First-principles data

| compound | case | theory | remark | result |
|---|---|---|---|---|
| cleavage of the Ge–O bond by HCl in water for the GeF3-OSiH3 cluster model of oxidized SiGe | 3 extra explicit H2O, [preassociated etchant] = 1 M, associative mechanism | LC-ωPBE-D3(BJ)/SMD//B3LYP-D4 | this method missed its lab check; the change with temperature is unreliable | log10 of the Eyring rate per bond in s⁻¹ (80 °C, 1 mol/L of preassociated etchant) 6.1 |
| [In(C2O4)(H2O)4]⁺ cation in water | octahedral, singlet, ligand bound by 2 carboxyl O; ligand, in any protonation state: oxalate | ωB97M-V/SMD//B3LYP-D4 with 12 explicit outer waters | - | total intrinsic atomic orbital charge on the outer waters 0.49 e |
| reaction Ru(cymene)(tmm)* → Ru(CH2C(CH)CH2)(cymene)* + H* on Ru(0001) precovered with 10.1 H per nm² | 1.59 nm² cell, cymene: p-cymene, tmm: trimethylenemethane | optB88-vdW//rev-vdW-DF2 | the same calculation in rev-vdW-DF2 missed its lab check on clean surfaces' barriers; the search may have missed a lower arrangement of the layer; the clean surface's value is doubtful | energy of the transition state less that on the clean surface, both relative to the gas 0.17 eV |
| CH3CH2CH3* → CH3CHCH3* + H* on the Al-terminated Al3Ti(110) surface | - | r2SCAN+rVV10//rev-vdW-DF2 | not checked against measurements | reaction energy (each species adsorbed separately) 0.60 eV |
| monoclinic (P21/c) HfO2 with Ca on 3.12% of the cation sites and compensating vacancies on 1.56% of the O sites | clamped to the polar phase's (001) plane at 0% biaxial strain, in its own lowest orientation, one quasi-random Hf31CaO63 cell | HSE06 on r2SCAN+rVV10 geometries | not checked against measurements | highest filled level relative to the polar Pca21 film's (aligned at the anions) -0.05 eV; lowest empty level relative to the polar Pca21 film's (aligned at the anions) 0.19 eV |
| the gas-phase reaction MoF5(SMe) → MoF5 + SMe | - | a collision-limit estimate on r2SCAN-D4//PBE0-D3(BJ) | not checked against measurements | log10 of an upper bound on the high-pressure rate constant in s⁻¹ (200 °C) 0.5; log10 of an upper bound on the high-pressure rate constant in s⁻¹ (300 °C) 3.8; log10 of an upper bound on the high-pressure rate constant in s⁻¹ (400 °C) 6.1 |
| Hf0.5Zr0.5O2 (Pca2₁) doped with Si at 6.25% of the cation sublattice | (111) layer biaxially strained by -2%, one Hf15Zr15Si2O64 quasirandom cell, no configurational averaging | r2SCAN+rVV10 | not checked against measurements | mean optical permittivity 4.80 |
| tetragonal (P42/nmc) Hf0.5Zr0.5O2 with Sb on 6.25% of the cation sites and compensating vacancies on 1.56% of the O sites | stress-free, one quasi-random Hf15Zr15Sb2O63 cell | DFT-r2SCAN | the same calculation in r2SCAN+rVV10 missed its lab check; the tetragonal cell is distorted, and is tetragonal only on average | mean static permittivity (at fixed strain) 37.7; lowest principal static permittivity (at fixed strain) 23.1; middle principal static permittivity (at fixed strain) 39.8; highest principal static permittivity (at fixed strain) 50.4 |
| gaseous NbBr4⁻ | triplet, anion of: niobium tetrabromide | ωB97X-D3(BJ) | - | zero-point energy 0.082 eV; lowest harmonic wavenumber 41 cm-1; highest harmonic wavenumber 282 cm-1 |
| hydroxylated monoclinic HfO2(-111) surface (2.3 terminal OH/nm², 2.3 bridging OH/nm²) | intact adsorbed HBr, adsorption density 0.76 nm⁻² | r2SCAN on r2SCAN+rVV10 geometries | at best metastable, as a reacted form is lower | shift of the vacuum level by the adsorbate (relative to the adsorbate-free surface) 0.14 eV |
| cleavage of the IrOI–O bond in gas-phase IrO2I | - | r2SCAN-D4//ωB97X-D3(BJ) | not checked against measurements; includes a large, rough spin-orbit shift; a ground state's spin is unsure | bond dissociation energy at 0 K 5.53 eV |
| surface reaction SiI2N(C(CH3)(NCH(CH3)2))(CH(CH3)2)(ads) → iPr-AMD(ads) + SiI2(ads) on δ-Ni2Si(100) with Ni termination (lattice parameters b < a < c) | iPr-amd: N,N'-diisopropylacetamidinate | harmonic transition-state theory on r2SCAN+rVV10//rev-vdW-DF2 | the same calculation in rev-vdW-DF2 missed its lab check on barriers | log10 of the forward rate constant in s⁻¹ (200 °C) 8.4; log10 of the forward rate constant in s⁻¹ (300 °C) 9.1; log10 of the forward rate constant in s⁻¹ (400 °C) 9.6 |